Within r2SCAN+rVV10, a shorted capacitor of wurtzite Al0.67Sc0.33N (0001) between SrO-ended SrIrO3(001) electrodes (8 cation planes thick, ordered alloy with zigzag chains of the rarer cation, cubic perovskite SrIrO3 strained to fit the film, single domain, polarity named as it started, planes counted from the interface that the polarization points away from) (remark: not checked against measurements; the electrode is strained by up to 5.1%; the film didn't stay uniform, so its phase and any polarization are only the starting ones; an electrode reconstructed; an interface reacted) is found to have a layer-averaged cation Bader charge (cation layer 7) of 2.22 e and a layer-averaged cation Bader charge (cation layer 8) of 2.22 e.

Within r2SCAN+rVV10, a shorted capacitor of tetragonal (P4mm) BaTiO3 (001) between RuO2-ended SrRuO3(001) electrodes (13 cation planes thick, ending in BaO, cubic perovskite SrRuO3 strained to fit the film, abrupt single-domain model, planes counted from the interface that the polarization points away from) (remark: not checked against measurements) is found to have a layer-averaged cation Bader charge (cation layer 7) of 1.56 e, a layer-averaged cation Bader charge (cation layer 8) of 2.31 e, a layer-averaged cation Bader charge (cation layer 9) of 1.56 e, a layer-averaged cation Bader charge (cation layer 10) of 2.31 e, a layer-averaged cation Bader charge (cation layer 11) of 1.56 e and a layer-averaged cation Bader charge (cation layer 12) of 2.29 e.

(0001)-oriented wurtzite AlN between short-circuited nitrogen-terminated TiN(111) electrodes (single-domain slab with 8 cation planes, rock-salt-structured TiN strained to match it, abrupt contacts, planes indexed in the direction of the polarization) was studied in r2SCAN+rVV10 (remark: not checked against measurements; an electrode reconstructed), where its layer-averaged cation Bader charge (cation layer 7) equals 2.40 e and its layer-averaged cation Bader charge (cation layer 8) equals 2.40 e.

an orthorhombic (Pca2_1) Hf0.5Zr0.5O2(001) ferroelectric capacitor with Zr-terminated ZrN(111) electrodes at zero bias (8 cation planes thick, ordered alloy, rock-salt ZrN strained to fit the film, abrupt single-domain model, polarization counted from cubic fluorite, planes counted from the interface that the polarization points away from) was studied in r2SCAN+rVV10 (remark: not checked against measurements; the electrode is strained by up to 6.7%), where its layer-averaged cation Bader charge (cation layer 7) equals 2.63 e and its layer-averaged cation Bader charge (cation layer 8) equals 1.87 e.

a metal-ferroelectric-metal stack of (001)-oriented Pca2_1 Hf0.5Zr0.5O2 and Co-terminated CoSi2(001) at zero bias (8 cation planes thick, ordered alloy, fluorite-type CoSi2 strained to fit the film, abrupt single-domain model, polarization counted from cubic fluorite, polarized from bottom to top, with one O vacancy in the outermost layer at the top interface, one per 53 Å², neutral cell, planes counted from the interface that the polarization points away from) was studied in r2SCAN+rVV10 (remark: not checked against measurements; the electrode is strained by up to 5.1%), where its layer-averaged cation Bader charge (cation layer 7) equals 2.67 e and its layer-averaged cation Bader charge (cation layer 8) equals 2.31 e.

Within r2SCAN+rVV10, a shorted capacitor of polar (Pca21) HfO2 (001) between LaO-ended LaNiO3(001) electrodes (8 cation planes thick, cubic perovskite LaNiO3 strained to fit the film, abrupt single-domain model, polarization counted from cubic fluorite, planes counted from the interface that the polarization points away from) (remark: not checked against measurements; the electrode is strained by up to 6.6%; an electrode reconstructed) is found to have a layer-averaged cation Bader charge (cation layer 7) of 2.65 e and a layer-averaged cation Bader charge (cation layer 8) of 2.63 e.

(0001)-oriented wurtzite AlN between short-circuited nitrogen-terminated HfN(111) electrodes (single-domain slab with 8 cation planes, rock-salt-structured HfN strained to match it, abrupt contacts, planes indexed in the direction of the polarization) was studied in r2SCAN+rVV10 (remark: not checked against measurements), where its layer-averaged cation Bader charge (cation layer 7) equals 2.40 e and its layer-averaged cation Bader charge (cation layer 8) equals 2.40 e.

(001)-oriented polar orthorhombic ZrO2 (space group Pca2_1) between short-circuited (0001)-oriented ruthenium electrodes (8 cation planes thick, hcp Ru strained to fit the film, abrupt single-domain model, polarization counted from cubic fluorite, planes counted from the interface that the polarization points away from) was studied in r2SCAN+rVV10 (remark: not checked against measurements; the electrode is strained by up to 5.5%), where its layer-averaged cation Bader charge (cation layer 7) equals 2.68 e and its layer-averaged cation Bader charge (cation layer 8) equals 2.43 e.

Within r2SCAN+rVV10, the SrRuO3(001)/wz-AlN(0001)/SrRuO3(001) heterostructure in short circuit with RuO2 electrode termination at both interfaces (8 cation planes thick, cubic perovskite SrRuO3 strained to fit the film, single domain, planes counted from the interface that the polarization points away from) (remark: not checked against measurements; an electrode reconstructed; an interface reacted) is found to have a layer-averaged cation Bader charge (cation layer 7) of 2.40 e and a layer-averaged cation Bader charge (cation layer 8) of 2.41 e.

Within r2SCAN+rVV10, (001)-oriented polar orthorhombic Hf0.5Zr0.5O2 (space group Pca2_1) between short-circuited (110)-oriented molybdenum electrodes (8 cation planes thick, ordered alloy, bcc Mo strained to fit the film, abrupt single-domain model, polarization counted from cubic fluorite, with 1 O removed for each outermost cation at its top interface, polarized toward the top interface, planes counted from the interface that the polarization points away from) (remark: not checked against measurements) is found to have a layer-averaged cation Bader charge (cation layer 7) of 2.64 e and a layer-averaged cation Bader charge (cation layer 8) of 1.86 e.

an orthorhombic (Pca2_1) Hf0.5Zr0.5O2(001) ferroelectric capacitor with O-terminated RuO2(100) electrodes at zero bias (8 cation planes thick, ordered alloy, rutile RuO2 strained to fit the film, abrupt single-domain model, polarization counted from cubic fluorite, polarized from bottom to top, with one O vacancy in the outermost layer at the bottom interface, one per 79 Å², neutral cell, planes counted from the interface that the polarization points away from) was studied in r2SCAN+rVV10 (remark: not checked against measurements; the film became distorted at an interface), where its layer-averaged cation Bader charge (cation layer 7) equals 2.66 e and its layer-averaged cation Bader charge (cation layer 8) equals 2.62 e.

a shorted capacitor of tetragonal (P4mm) PbTiO3 (001) between Pt(001) electrodes (17 cation planes thick, ending in TiO2, fcc Pt strained to fit the film, abrupt single-domain model, with Nb in place of all the outermost cations at its top interface, polarized toward the top interface, planes counted from the interface that the polarization points away from) was studied in r2SCAN+rVV10 (remark: not checked against measurements), where its layer-averaged cation Bader charge (cation layer 7) equals 2.29 e, its layer-averaged cation Bader charge (cation layer 8) equals 1.43 e, its layer-averaged cation Bader charge (cation layer 9) equals 2.29 e, its layer-averaged cation Bader charge (cation layer 10) equals 1.43 e, its layer-averaged cation Bader charge (cation layer 11) equals 2.29 e and its layer-averaged cation Bader charge (cation layer 12) equals 1.43 e.